Simulation summary

r²SCAN gives BaBr$_{2}$·H$_{2}$O (space group Pnma, orthorhombic) a hole effective mass along [100] of 1.1 m_e, an effective hole mass parallel to b of 2.4 m_e and an effective mass of holes in the c direction of 3.8 m_e. r²SCAN predicts that Sn$_{3}$Au$_{5}$Ba$_{2}$ (space group Ibam, orthorhombic) has a cell volume per atom of 25.8 Å^3/atom. r²SCAN predicts that MoNbHf (space group Imma, orthorhombic) has a D(E$_{F}$) of 0.92 per eV per atom. r2SCAN+rVV10 predicts that NaAgCd2Cl6 (space group C2/c) has a shortest Cd–Cl distance of 2.43 angstrom, a shortest Ag–Cl distance of 2.67 angstrom and a shortest Na–Cl distance of 2.75 angstrom. r²SCAN gives CuPdMg$_{6}$ (space group I4/mmm, tetragonal) an electric field gradient V$_{zz}$ at Pd of 0.80 ×10²¹ V/m², a η$_{Q}$(Pd) of 0.00, an absolute value of eQV_zz/h at the palladium nucleus of 12.8 MHz, a frequency of the uppermost Pd NQR line of 3.84 MHz, an electric field gradient V$_{zz}$ at Cu of 1.29 ×10²¹ V/m² and a η$_{Q}$(Cu) of 0.00. r2SCAN+rVV10 predicts that BaSbI (space group Cmcm, orthorhombic) has a cell volume per atom of 40.7 Å^3/atom. r²SCAN gives Ni$_{2}$Co$_{3}$Fe$_{2}$ (space group C2/m, monoclinic) a ρλ along the worst axis of 10.8 ×10⁻¹⁶ Ω m² and a degree of transport spin polarisation of 75 %. r²SCAN predicts that SrPdAu2Ge (space group Imm2) has a Fermi-level DOS including spin-orbit effects of 0.42 per eV per atom.